Simulation summary

Compound  Symmetry  System  Functional  Remark  Result
NaRhS2  P-3m1  -  SevenNet-l3i5 (machine-learned potential)  -  formation energy per atom -0.73 eV atom⁻¹
(0001) Co4Ni3 surface  P6_3/m, No. 176  film 9.9 angstroms in thickness  GGA-PBEsol  -  calculated bandgap energy 0.00 eV
Mg2C3  C2/m  (100) surface, 4.7 Å film  HSE  -  mean nearest-neighbour distance 1.675 Å; distance between the top and bottom atomic planes of the slab 4.395 Å; smallest interatomic separation 1.322 Å
NbWS4  R3m  neutral S vacancy (site 7 of 8), 36-atom cell, from the pure elements  SevenNet-0 (machine-learned potential)  doubtful: it includes the strain energy of another functional's geometry  E_form 2.80 eV